Relaxed structures from a DFT study of Mo on Nb's site at the 1/2⟨111⟩ screw dislocation in Nb (Im-3m)

They can include metastable forms and reference structures, such as a clean host or a free molecule. Learned potentials proposed many of the starting structures, and made any amorphous part.

The defect in the dipole's cell (MoNb404), relaxed in PBEsol with the first 222 atoms held:
405
Lattice="20.0833 -20.8592 1.4861 20.0833 20.8592 -1.4861 0 0 8.5031" pbc="T T T"
Nb 20.99 17.399 -1.175
Nb 11.526 10.426 -0.655
Nb 15.645 8.146 -0.403
Nb 15.648 12.7 -0.422
Nb 19.699 5.807 -0.261
Nb 19.711 10.424 -0.332
Nb 19.703 15.042 -0.294
Nb 15.62 3.591 -0.241
Nb 19.57 1.177 -0.067
Nb 6.013 5.881 -0.106
Nb 19.572 19.676 -0.13
Nb 15.473 -1.025 0.122
Nb 10.142 3.651 0.221
Nb 10.147 8.156 0.206
Nb 27.484 -3.616 0.392
Nb 4.822 -1.022 0.353
Nb 14.277 5.873 0.534
Nb 14.278 10.423 0.451
Nb 18.362 8.129 0.621
Nb 18.365 12.718 0.604
Nb 22.359 15.099 0.624
Nb 8.775 1.329 0.714
Nb 4.669 3.598 0.686
Nb 18.322 17.317 0.713
Nb 31.622 -5.887 0.841
Nb 18.316 3.533 0.764
Nb 22.243 1.089 0.862
Nb 14.212 1.311 0.86
Nb 18.139 -1.093 1.017
Nb 8.76 5.883 1.038
Nb 22.065 -3.538 1.114
Nb 35.714 -3.602 1.193
Nb 3.562 -3.392 1.203
Nb 7.447 -1.036 1.178
Nb 22.019 -8.134 1.258
Nb 26.105 -5.878 1.344
Nb 12.903 8.155 1.34
Nb 12.908 12.694 1.323
Nb 26.103 -10.428 1.428
Nb 3.401 1.272 1.47
Nb 12.898 3.611 1.486
Nb 17.011 10.423 1.508
Nb 17.003 5.857 1.586
Nb 21.047 12.747 1.558
Nb 17.01 14.989 1.551
Nb 30.235 -8.16 1.673
Nb 30.24 -3.655 1.658
Nb 10.145 -1.034 1.655
Nb 20.987 3.453 1.705
Nb 20.99 17.399 1.659
Nb 16.892 1.268 1.823
Nb 7.389 3.617 1.793
Nb 20.811 -1.182 1.946
Nb 20.809 -19.681 2.008
Nb 34.369 -5.885 1.985
Nb 20.682 -5.812 2.14
Nb 24.762 -3.595 2.12
Nb 12.847 -1.041 2.131
Nb 11.53 5.879 2.225
Nb 11.526 10.426 2.18
Nb 24.733 -12.705 2.3
Nb 24.736 -8.151 2.282
Nb 2.158 -1.094 2.29
Nb 6.077 1.315 2.434
Nb 15.645 8.146 2.431
Nb 15.648 12.7 2.413
Nb 28.855 -10.43 2.534
Nb 28.852 -5.884 2.488
Nb 19.711 10.424 2.502
Nb 19.703 15.042 2.541
Nb 11.511 1.324 2.578
Nb 15.62 3.591 2.593
Nb 19.699 5.807 2.573
Nb 6.013 5.881 2.729
Nb 19.572 19.676 2.705
Nb 19.57 1.177 2.767
Nb 32.993 -3.622 2.92
Nb 23.49 -1.273 2.89
Nb 19.394 -3.457 3.008
Nb 15.473 -1.025 2.956
Nb 10.147 8.156 3.04
Nb 23.378 -5.862 3.127
Nb 10.142 3.651 3.055
Nb 23.371 -14.994 3.162
Nb 23.37 -10.428 3.205
Nb 27.484 -3.616 3.227
Nb 4.822 -1.022 3.187
Nb 14.278 10.423 3.285
Nb 27.473 -12.699 3.39
Nb 27.478 -8.159 3.373
Nb 14.277 5.873 3.369
Nb 18.365 12.718 3.439
Nb 8.775 1.329 3.548
Nb 4.669 3.598 3.52
Nb 18.362 8.129 3.456
Nb 22.359 15.099 3.459
Nb 18.322 17.317 3.547
Nb 18.316 3.533 3.599
Nb 31.622 -5.887 3.676
Nb 22.243 1.089 3.696
Nb 14.212 1.311 3.694
Nb 22.065 -3.538 3.949
Nb 18.139 -1.093 3.851
Nb 8.76 5.883 3.872
Nb 22.059 -17.322 4
Nb 35.714 -3.602 4.027
Nb 3.562 -3.392 4.038
Nb 7.447 -1.036 4.012
Nb 22.019 -8.134 4.092
Nb 26.105 -5.878 4.179
Nb 12.903 8.155 4.175
Nb 12.908 12.694 4.157
Nb 26.103 -10.428 4.262
Nb 3.401 1.272 4.305
Nb 12.898 3.611 4.321
Nb 17.011 10.423 4.342
Nb 17.003 5.857 4.421
Nb 21.047 12.747 4.392
Nb 17.01 14.989 4.386
Nb 30.235 -8.16 4.508
Nb 30.24 -3.655 4.492
Nb 10.145 -1.034 4.489
Nb 20.987 3.453 4.539
Nb 20.99 17.399 4.494
Nb 7.389 3.617 4.627
Nb 16.892 1.268 4.657
Nb 20.809 -19.681 4.843
Nb 34.369 -5.885 4.819
Nb 20.811 -1.182 4.78
Nb 20.682 -5.812 4.975
Nb 24.762 -3.596 4.954
Nb 12.847 -1.041 4.966
Nb 11.526 10.426 5.014
Nb 24.733 -12.705 5.135
Nb 24.736 -8.151 5.116
Nb 2.158 -1.094 5.124
Nb 11.53 5.879 5.059
Nb 15.648 12.7 5.247
Nb 28.852 -5.884 5.322
Nb 6.077 1.315 5.268
Nb 15.645 8.146 5.265
Nb 19.711 10.424 5.336
Nb 28.855 -10.43 5.368
Nb 11.511 1.324 5.412
Nb 15.62 3.591 5.428
Nb 19.699 5.807 5.407
Nb 19.703 15.042 5.375
Nb 19.572 19.676 5.539
Nb 19.57 1.177 5.602
Nb 6.013 5.881 5.563
Nb 23.49 -1.273 5.725
Nb 32.993 -3.622 5.755
Nb 19.394 -3.457 5.843
Nb 15.473 -1.025 5.79
Nb 10.142 3.651 5.89
Nb 10.147 8.156 5.874
Nb 23.371 -14.994 5.996
Nb 23.37 -10.427 6.039
Nb 23.378 -5.862 5.961
Nb 4.822 -1.022 6.022
Nb 27.484 -3.616 6.061
Nb 14.278 10.423 6.12
Nb 27.473 -12.699 6.225
Nb 27.478 -8.159 6.207
Nb 14.277 5.873 6.203
Nb 18.362 8.129 6.29
Nb 18.365 12.718 6.273
Nb 22.359 15.099 6.293
Nb 8.775 1.329 6.382
Nb 18.316 3.533 6.433
Nb 4.669 3.598 6.355
Nb 18.322 17.317 6.382
Nb 31.622 -5.887 6.51
Nb 22.243 1.089 6.53
Nb 14.212 1.311 6.529
Nb 18.139 -1.093 6.686
Nb 8.76 5.883 6.706
Nb 22.059 -17.322 6.834
Nb 22.065 -3.538 6.783
Nb 7.447 -1.036 6.847
Nb 22.019 -8.134 6.926
Nb 35.714 -3.602 6.861
Nb 3.562 -3.392 6.872
Nb 26.105 -5.878 7.013
Nb 12.903 8.155 7.009
Nb 12.908 12.694 6.991
Nb 26.103 -10.428 7.097
Nb 3.401 1.272 7.139
Nb 12.898 3.611 7.155
Nb 17.011 10.423 7.177
Nb 21.047 12.747 7.226
Nb 17.01 14.989 7.22
Nb 30.235 -8.16 7.342
Nb 30.24 -3.655 7.327
Nb 10.145 -1.034 7.324
Nb 17.003 5.857 7.255
Nb 20.987 3.453 7.373
Nb 16.892 1.268 7.491
Nb 7.389 3.617 7.461
Nb 20.811 -1.182 7.614
Nb 20.809 -19.681 7.677
Nb 34.369 -5.885 7.653
Nb 20.682 -5.812 7.809
Nb 24.762 -3.595 7.789
Nb 12.847 -1.041 7.8
Nb 11.53 5.879 7.894
Nb 24.733 -12.705 7.969
Nb 24.736 -8.151 7.951
Nb 2.158 -1.094 7.958
Nb 6.077 1.315 8.103
Nb 28.855 -10.43 8.202
Nb 28.852 -5.884 8.157
Nb 11.511 1.324 8.247
Nb 32.993 -3.622 8.589
Nb 23.49 -1.273 8.559
Nb 19.394 -3.457 8.677
Nb 23.371 -14.994 8.831
Nb 23.378 -5.862 8.795
Nb 23.37 -10.427 8.874
Nb 27.478 -8.159 9.042
Nb 27.473 -12.699 9.059
Nb 22.059 -17.322 9.669
Nb 27.623 10.423 -0.598
Nb 23.69 8.08 -0.384
Nb 23.692 12.771 -0.396
Nb 34.172 3.373 -0.151
Nb 30.236 1.035 0.225
Nb 30.254 5.766 0.192
Nb 36.979 -1.275 0.408
Nb 26.316 8.072 0.43
Nb 26.314 12.781 0.426
Nb 11.457 -8.094 0.644
Nb 11.462 -3.389 0.557
Nb 26.297 3.371 0.583
Nb 22.373 10.426 0.584
Nb 32.933 1.039 0.701
Nb 36.817 3.391 0.678
Nb 22.358 5.752 0.652
Nb 7.537 -5.729 0.916
Nb 26.17 -1.314 1.019
Nb 32.849 5.722 0.967
Nb 18.023 -5.759 1.225
Nb 31.607 -1.329 1.168
Nb 28.926 8.08 1.231
Nb 18.021 -15.101 1.259
Nb 22.017 -12.723 1.276
Nb 18.007 -10.433 1.298
Nb 14.087 -3.374 1.293
Nb 28.924 3.388 1.316
Nb 14.032 -12.788 1.448
Nb 14.07 -8.084 1.437
Nb 25.006 10.424 1.432
Nb 35.558 1.019 1.526
Nb 24.997 5.724 1.496
Nb 24.992 15.132 1.474
Nb 21.047 8.103 1.571
Nb 10.168 -10.464 1.667
Nb 10.147 -5.744 1.671
Nb 24.909 1.021 1.756
Nb 31.549 3.389 1.944
Nb 6.208 -3.371 2.03
Nb 31.547 8.079 1.971
Nb 16.736 -3.393 2.119
Nb 28.873 -1.329 2.138
Nb 20.678 -15.047 2.174
Nb 20.67 -10.429 2.213
Nb 27.622 10.425 2.236
Nb 16.694 -12.776 2.276
Nb 16.689 -8.089 2.261
Nb 34.304 -1.318 2.279
Nb 27.626 5.725 2.287
Nb 12.761 -5.735 2.421
Nb 38.222 1.09 2.424
Nb 23.693 12.772 2.438
Nb 12.766 -10.434 2.476
Nb 23.69 8.08 2.45
Nb 27.536 1.039 2.579
Nb 23.648 3.388 2.591
Nb 8.843 -8.09 2.702
Nb 34.175 3.368 2.688
Nb 8.832 -3.385 2.768
Nb 30.238 5.743 3.038
Nb 19.391 -17.403 3.055
Nb 19.336 -8.108 3.142
Nb 30.237 1.035 3.057
Nb 15.388 -15.128 3.241
Nb 19.334 -12.752 3.16
Nb 15.389 -5.727 3.211
Nb 36.98 -1.276 3.242
Nb 15.377 -10.44 3.278
Nb 26.309 8.071 3.272
Nb 26.312 12.781 3.259
Nb 11.462 -3.388 3.392
Nb 26.295 3.37 3.416
Nb 22.372 10.426 3.417
Nb 11.455 -8.095 3.478
Nb 32.932 1.036 3.537
Nb 36.819 3.39 3.513
Nb 22.357 5.752 3.484
Nb 7.537 -5.728 3.751
Nb 32.843 5.73 3.8
Nb 26.17 -1.315 3.853
Nb 31.607 -1.329 4.003
Nb 18.022 -15.104 4.092
Nb 22.016 -12.723 4.11
Nb 18.01 -10.43 4.131
Nb 18.023 -5.758 4.06
Nb 14.088 -3.374 4.127
Nb 28.93 8.08 4.062
Nb 28.919 3.384 4.15
Nb 14.068 -12.789 4.291
Nb 14.073 -8.078 4.277
Nb 24.992 5.722 4.332
Nb 25.001 10.427 4.268
Nb 24.993 15.131 4.309
Nb 35.558 1.02 4.361
Nb 21.046 8.103 4.407
Nb 10.153 -10.441 4.513
Nb 10.148 -5.742 4.503
Nb 24.91 1.022 4.59
Nb 31.551 3.389 4.779
Nb 6.207 -3.37 4.864
Nb 31.537 8.078 4.877
Nb 20.678 -15.048 5.01
Nb 20.67 -10.428 5.048
Nb 16.737 -3.392 4.953
Nb 28.873 -1.328 4.972
Nb 16.693 -12.776 5.11
Nb 16.69 -8.087 5.095
Nb 34.304 -1.319 5.114
Nb 27.623 5.731 5.123
Nb 27.62 10.418 5.072
Nb 12.761 -10.442 5.31
Nb 12.76 -5.731 5.257
Nb 38.223 1.089 5.259
Nb 23.689 8.08 5.284
Nb 23.691 12.772 5.273
Nb 27.535 1.038 5.414
Nb 23.646 3.388 5.427
Nb 8.839 -8.086 5.536
Nb 34.172 3.371 5.522
Nb 8.832 -3.385 5.603
Nb 19.389 -17.403 5.89
Nb 30.235 1.037 5.894
Nb 30.233 5.736 5.872
Nb 19.334 -12.752 5.993
Nb 19.334 -8.108 5.977
Nb 15.388 -5.728 6.046
Nb 15.386 -15.135 6.078
Nb 15.375 -10.434 6.114
Nb 36.98 -1.275 6.077
Nb 26.307 8.071 6.106
Nb 26.313 12.779 6.094
Nb 11.462 -3.388 6.227
Nb 11.458 -8.095 6.313
Nb 26.297 3.372 6.25
Nb 36.817 3.389 6.346
Nb 22.358 5.753 6.321
Nb 22.373 10.425 6.253
Nb 32.934 1.037 6.37
Nb 7.536 -5.727 6.585
Nb 32.831 5.753 6.646
Nb 26.17 -1.314 6.687
Nb 31.607 -1.329 6.837
Nb 18.019 -15.101 6.928
Nb 22.014 -12.723 6.945
Nb 18.024 -5.758 6.895
Nb 28.964 8.081 6.904
Nb 18.005 -10.432 6.967
Nb 14.088 -3.373 6.962
Nb 28.922 3.389 6.989
Nb 14.072 -12.788 7.122
Nb 14.069 -8.083 7.111
Nb 25.004 10.424 7.101
Nb 24.993 15.131 7.143
Nb 35.558 1.021 7.196
Nb 24.995 5.724 7.165
Nb 21.044 8.103 7.241
Nb 10.148 -10.433 7.345
Nb 10.148 -5.746 7.339
Nb 24.91 1.022 7.425
Nb 31.55 3.388 7.614
Nb 6.208 -3.371 7.699
Mo 31.542 8.079 7.676
Nb 20.678 -15.048 7.843
Nb 16.736 -3.392 7.788
Nb 28.873 -1.328 7.806
Nb 20.669 -10.428 7.882
Nb 16.688 -8.087 7.928
Nb 34.303 -1.318 7.948
Nb 16.686 -12.777 7.952
Nb 27.627 5.728 7.955
Nb 12.761 -5.733 8.089
Nb 38.223 1.091 8.092
Nb 12.746 -10.467 8.156
Nb 27.537 1.041 8.248
Nb 23.646 3.388 8.261
Nb 8.842 -8.091 8.375
Nb 8.832 -3.386 8.437
Nb 19.39 -17.403 8.724
Nb 19.333 -12.752 8.827
Nb 19.335 -8.108 8.811
Nb 15.386 -15.133 8.912
Nb 15.375 -10.436 8.949
Nb 15.387 -5.73 8.881

The defect in the dipole's cell (MoNb404), relaxed in PBEsol with the first 222 atoms held:
405
Lattice="20.0833 -20.8592 1.4861 20.0833 20.8592 -1.4861 0 0 8.5031" pbc="T T T"
Nb 20.99 17.399 -1.175
Nb 11.526 10.426 -0.655
Nb 15.645 8.146 -0.403
Nb 15.648 12.7 -0.422
Nb 19.703 15.042 -0.294
Nb 6.013 5.881 -0.106
Nb 19.572 19.676 -0.13
Nb 15.473 -1.025 0.122
Nb 10.142 3.651 0.221
Nb 10.147 8.156 0.206
Nb 36.981 -1.276 0.408
Nb 4.822 -1.022 0.353
Nb 14.277 5.873 0.534
Nb 14.278 10.423 0.451
Nb 11.462 -3.385 0.558
Nb 18.365 12.718 0.604
Nb 22.359 15.099 0.624
Nb 8.775 1.329 0.714
Nb 4.669 3.598 0.686
Nb 18.322 17.317 0.713
Nb 7.535 -5.726 0.917
Nb 14.212 1.311 0.86
Nb 8.76 5.883 1.038
Nb 18.024 -5.757 1.225
Nb 35.714 -3.602 1.193
Nb 3.562 -3.392 1.203
Nb 7.447 -1.036 1.178
Nb 18.022 -15.104 1.255
Nb 22.016 -12.722 1.275
Nb 18.009 -10.43 1.293
Nb 22.019 -8.134 1.258
Nb 14.088 -3.372 1.294
Nb 12.903 8.155 1.34
Nb 12.908 12.694 1.323
Nb 26.103 -10.428 1.428
Nb 14.072 -8.076 1.438
Nb 3.401 1.272 1.47
Nb 12.898 3.611 1.486
Nb 17.011 10.423 1.508
Nb 24.991 15.132 1.475
Nb 17.01 14.989 1.551
Nb 30.235 -8.16 1.673
Nb 10.148 -5.739 1.67
Nb 10.145 -1.034 1.655
Nb 20.99 17.399 1.659
Nb 7.389 3.617 1.793
Nb 20.809 -19.681 2.008
Nb 34.369 -5.885 1.985
Nb 6.207 -3.37 2.03
Nb 16.736 -3.391 2.119
Nb 12.847 -1.041 2.131
Nb 20.678 -15.047 2.173
Nb 20.67 -10.429 2.211
Nb 11.53 5.879 2.225
Nb 11.526 10.426 2.18
Nb 16.691 -12.777 2.273
Nb 24.733 -12.705 2.3
Nb 24.736 -8.151 2.282
Nb 16.692 -8.084 2.259
Nb 2.158 -1.094 2.29
Nb 12.761 -5.727 2.421
Nb 38.224 1.089 2.424
Nb 6.077 1.315 2.434
Nb 15.645 8.146 2.431
Nb 15.648 12.7 2.413
Nb 28.855 -10.43 2.534
Nb 19.703 15.042 2.541
Nb 11.511 1.324 2.578
Nb 6.013 5.881 2.729
Nb 19.572 19.676 2.705
Nb 8.831 -3.384 2.768
Nb 15.473 -1.025 2.956
Nb 10.147 8.156 3.04
Nb 19.392 -17.403 3.054
Nb 19.336 -8.107 3.14
Nb 10.142 3.651 3.055
Nb 23.371 -14.994 3.162
Nb 19.334 -12.752 3.156
Nb 23.37 -10.428 3.205
Nb 15.388 -5.726 3.211
Nb 36.981 -1.276 3.243
Nb 4.822 -1.022 3.187
Nb 15.38 -10.431 3.275
Nb 14.278 10.423 3.285
Nb 27.473 -12.699 3.39
Nb 27.478 -8.159 3.373
Nb 11.462 -3.385 3.392
Nb 14.277 5.873 3.369
Nb 18.365 12.718 3.439
Nb 8.775 1.329 3.548
Nb 4.669 3.598 3.52
Nb 22.359 15.099 3.459
Nb 18.322 17.317 3.547
Nb 14.212 1.311 3.694
Nb 7.535 -5.726 3.752
Nb 8.76 5.883 3.872
Nb 22.059 -17.322 4
Nb 35.714 -3.602 4.027
Nb 3.562 -3.392 4.038
Nb 7.447 -1.036 4.012
Nb 18.022 -15.104 4.089
Nb 22.016 -12.722 4.109
Nb 18.009 -10.43 4.128
Nb 22.019 -8.134 4.092
Nb 18.024 -5.757 4.059
Nb 14.088 -3.372 4.128
Nb 12.903 8.155 4.175
Nb 12.908 12.694 4.157
Nb 26.103 -10.428 4.262
Nb 14.072 -8.076 4.272
Nb 3.401 1.272 4.305
Nb 12.898 3.611 4.321
Nb 17.011 10.423 4.342
Nb 24.991 15.132 4.309
Nb 17.01 14.989 4.386
Nb 30.235 -8.16 4.508
Nb 10.148 -5.739 4.504
Nb 10.145 -1.034 4.489
Nb 20.99 17.399 4.494
Nb 7.389 3.617 4.627
Nb 20.809 -19.681 4.843
Nb 34.369 -5.885 4.819
Nb 6.207 -3.37 4.864
Nb 20.678 -15.047 5.007
Nb 20.67 -10.429 5.046
Nb 16.736 -3.391 4.953
Nb 12.847 -1.041 4.966
Nb 11.526 10.426 5.014
Nb 16.691 -12.777 5.107
Nb 24.733 -12.705 5.135
Nb 24.736 -8.151 5.116
Nb 16.692 -8.084 5.093
Nb 2.158 -1.094 5.124
Nb 11.53 5.879 5.059
Nb 15.648 12.7 5.247
Nb 12.761 -5.727 5.255
Nb 38.224 1.089 5.258
Nb 6.077 1.315 5.268
Nb 15.645 8.146 5.265
Nb 28.855 -10.43 5.368
Nb 11.511 1.324 5.412
Nb 19.703 15.042 5.375
Nb 19.572 19.676 5.539
Nb 8.831 -3.384 5.602
Nb 6.013 5.881 5.563
Nb 15.473 -1.025 5.79
Nb 19.392 -17.404 5.888
Nb 10.142 3.651 5.89
Nb 10.147 8.156 5.874
Nb 23.371 -14.994 5.996
Nb 19.334 -12.752 5.99
Nb 23.37 -10.427 6.039
Nb 19.336 -8.107 5.975
Nb 15.388 -5.726 6.045
Nb 4.822 -1.022 6.022
Nb 15.38 -10.431 6.11
Nb 36.981 -1.276 6.077
Nb 14.278 10.423 6.12
Nb 27.473 -12.699 6.225
Nb 27.478 -8.159 6.207
Nb 11.462 -3.385 6.226
Nb 14.277 5.873 6.203
Nb 18.365 12.718 6.273
Nb 22.359 15.099 6.293
Nb 8.775 1.329 6.382
Nb 4.669 3.598 6.355
Nb 18.322 17.317 6.382
Nb 14.212 1.311 6.529
Nb 7.535 -5.726 6.586
Nb 8.76 5.883 6.706
Nb 22.059 -17.322 6.834
Nb 7.447 -1.036 6.847
Nb 18.022 -15.104 6.923
Nb 22.016 -12.722 6.943
Nb 22.019 -8.134 6.926
Nb 18.024 -5.757 6.894
Nb 35.714 -3.602 6.861
Nb 3.562 -3.392 6.872
Nb 18.009 -10.43 6.962
Nb 14.088 -3.372 6.962
Nb 12.903 8.155 7.009
Nb 12.908 12.694 6.991
Nb 26.103 -10.428 7.097
Nb 14.072 -8.075 7.106
Nb 3.401 1.272 7.139
Nb 24.991 15.132 7.143
Nb 12.898 3.611 7.155
Nb 17.011 10.423 7.177
Nb 17.01 14.989 7.22
Nb 30.235 -8.16 7.342
Nb 10.148 -5.739 7.339
Nb 10.145 -1.034 7.324
Nb 7.389 3.617 7.461
Nb 20.809 -19.681 7.677
Nb 34.369 -5.885 7.653
Nb 6.207 -3.37 7.699
Nb 20.678 -15.047 7.841
Nb 16.736 -3.391 7.787
Nb 12.847 -1.041 7.8
Nb 16.691 -12.777 7.942
Nb 20.67 -10.429 7.88
Nb 16.692 -8.084 7.927
Nb 11.53 5.879 7.894
Nb 24.733 -12.705 7.969
Nb 24.736 -8.151 7.951
Nb 2.158 -1.094 7.958
Nb 12.761 -5.727 8.089
Nb 38.224 1.089 8.092
Nb 6.077 1.315 8.103
Nb 28.855 -10.43 8.202
Nb 11.511 1.324 8.247
Nb 8.831 -3.384 8.437
Nb 19.392 -17.403 8.723
Nb 23.371 -14.994 8.831
Nb 19.334 -12.752 8.824
Nb 19.336 -8.107 8.809
Nb 15.38 -10.431 8.944
Nb 23.37 -10.427 8.874
Nb 15.388 -5.726 8.88
Nb 27.478 -8.159 9.042
Nb 27.473 -12.699 9.059
Nb 22.059 -17.322 9.669
Nb 27.618 10.423 -0.594
Nb 23.692 8.072 -0.379
Nb 23.691 12.77 -0.394
Nb 19.702 5.804 -0.265
Nb 19.712 10.423 -0.332
Nb 23.682 3.383 -0.236
Nb 15.62 3.591 -0.242
Nb 19.572 1.179 -0.071
Nb 34.171 3.364 -0.149
Nb 30.217 1.033 0.232
Nb 30.229 5.731 0.212
Nb 27.485 -3.612 0.391
Nb 26.311 8.065 0.441
Nb 26.309 12.78 0.427
Nb 11.457 -8.086 0.644
Mo 26.291 3.37 0.582
Nb 22.365 5.747 0.649
Nb 18.365 8.129 0.62
Nb 22.374 10.422 0.585
Nb 32.928 1.033 0.701
Nb 36.82 3.386 0.676
Nb 31.622 -5.886 0.841
Nb 18.319 3.533 0.762
Nb 22.246 1.09 0.857
Nb 26.172 -1.306 1.015
Nb 18.141 -1.092 1.015
Nb 32.843 5.717 0.965
Nb 22.067 -3.536 1.112
Nb 31.606 -1.324 1.177
Nb 28.925 8.076 1.236
Nb 26.105 -5.875 1.343
Nb 28.876 3.388 1.321
Nb 25.001 10.421 1.438
Nb 14.071 -12.79 1.453
Nb 35.558 1.018 1.527
Nb 25.015 5.688 1.49
Nb 17.005 5.858 1.585
Nb 21.05 8.1 1.572
Nb 21.048 12.747 1.558
Nb 10.148 -10.435 1.684
Nb 30.24 -3.654 1.657
Nb 24.918 1.045 1.738
Nb 20.994 3.452 1.696
Nb 16.893 1.268 1.821
Nb 20.815 -1.182 1.944
Nb 31.546 3.378 1.945
Nb 31.539 8.075 2.009
Nb 20.683 -5.812 2.14
Nb 24.763 -3.591 2.119
Nb 28.872 -1.331 2.145
Nb 27.617 10.422 2.242
Nb 34.304 -1.318 2.281
Nb 27.621 5.726 2.298
Nb 23.69 12.771 2.44
Nb 12.764 -10.434 2.472
Nb 28.852 -5.883 2.488
Nb 23.692 8.074 2.45
Nb 19.712 10.424 2.501
Nb 27.536 1.04 2.578
Nb 23.646 3.386 2.59
Nb 15.622 3.591 2.592
Nb 19.705 5.805 2.569
Nb 8.839 -8.085 2.707
Nb 34.172 3.364 2.686
Nb 19.575 1.179 2.764
Nb 32.993 -3.619 2.922
Nb 23.493 -1.27 2.885
Nb 19.395 -3.457 3.007
Nb 30.231 5.728 3.045
Nb 23.379 -5.861 3.126
Nb 30.23 1.039 3.061
Nb 15.389 -15.139 3.24
Nb 27.485 -3.612 3.226
Nb 26.308 8.063 3.275
Nb 26.309 12.781 3.262
Nb 26.295 3.371 3.379
Nb 22.373 10.423 3.42
Nb 11.457 -8.086 3.478
Nb 32.932 1.032 3.535
Nb 36.819 3.386 3.51
Nb 22.365 5.75 3.484
Nb 18.366 8.129 3.454
Nb 18.318 3.533 3.596
Nb 31.622 -5.886 3.676
Nb 22.248 1.089 3.691
Nb 18.142 -1.093 3.85
Nb 32.846 5.72 3.798
Nb 22.067 -3.537 3.947
Nb 26.17 -1.309 3.85
Nb 31.607 -1.326 4.011
Nb 28.926 8.08 4.074
Nb 26.105 -5.875 4.178
Nb 28.911 3.383 4.159
Nb 14.071 -12.789 4.286
Nb 24.996 5.714 4.334
Nb 25.002 10.422 4.271
Nb 35.56 1.017 4.362
Nb 17.005 5.857 4.418
Nb 21.047 8.1 4.405
Nb 21.048 12.747 4.392
Nb 10.149 -10.432 4.518
Nb 30.241 -3.654 4.491
Nb 20.988 3.453 4.537
Nb 24.913 1.03 4.583
Nb 16.892 1.268 4.655
Nb 20.813 -1.181 4.777
Nb 31.547 3.379 4.781
Nb 31.541 8.076 4.843
Nb 20.683 -5.812 4.974
Nb 24.764 -3.592 4.953
Nb 28.873 -1.329 4.981
Nb 34.304 -1.319 5.116
Nb 27.617 5.715 5.131
Nb 27.617 10.424 5.078
Nb 12.764 -10.433 5.306
Nb 28.851 -5.883 5.322
Nb 23.688 8.077 5.285
Nb 19.712 10.423 5.337
Nb 23.691 12.77 5.275
Nb 27.53 1.047 5.411
Nb 23.651 3.387 5.422
Nb 15.621 3.591 5.427
Nb 19.701 5.806 5.405
Nb 8.839 -8.085 5.541
Nb 34.173 3.364 5.519
Nb 19.572 1.178 5.599
Nb 23.491 -1.274 5.717
Nb 32.993 -3.62 5.756
Nb 19.395 -3.457 5.842
Nb 30.228 1.034 5.897
Nb 30.231 5.733 5.881
Nb 23.379 -5.86 5.961
Nb 15.39 -15.138 6.075
Nb 27.485 -3.612 6.061
Nb 26.311 8.063 6.11
Nb 26.31 12.78 6.096
Nb 11.457 -8.085 6.313
Nb 26.288 3.369 6.289
Nb 36.818 3.386 6.345
Nb 22.361 5.745 6.319
Nb 18.364 8.128 6.289
Nb 22.373 10.424 6.254
Nb 32.931 1.033 6.37
Nb 18.317 3.533 6.43
Nb 31.622 -5.885 6.51
Nb 22.246 1.094 6.527
Nb 32.843 5.718 6.634
Nb 26.173 -1.306 6.685
Nb 18.141 -1.092 6.684
Nb 22.067 -3.538 6.782
Nb 31.606 -1.326 6.846
Nb 28.924 8.076 6.907
Nb 26.105 -5.875 7.013
Nb 28.917 3.382 6.992
Nb 14.07 -12.789 7.122
Nb 25.001 10.419 7.107
Nb 35.558 1.018 7.195
Nb 24.993 5.719 7.168
Nb 21.049 8.098 7.241
Nb 21.048 12.746 7.227
Nb 30.239 -3.651 7.325
Nb 17.004 5.858 7.254
Nb 10.149 -10.434 7.352
Nb 24.904 1.022 7.417
Nb 20.989 3.452 7.371
Nb 16.892 1.269 7.49
Nb 20.815 -1.181 7.611
Nb 31.543 3.378 7.62
Nb 31.54 8.077 7.676
Nb 20.683 -5.811 7.809
Nb 24.764 -3.589 7.787
Nb 28.872 -1.323 7.814
Nb 34.304 -1.318 7.95
Nb 27.607 5.7 7.975
Nb 12.765 -10.433 8.141
Nb 28.851 -5.882 8.157
Nb 27.504 1.077 8.255
Nb 8.84 -8.085 8.376
Nb 32.992 -3.618 8.59
Nb 23.494 -1.269 8.556
Nb 19.395 -3.456 8.676
Nb 23.38 -5.86 8.795
Nb 15.389 -15.138 8.909
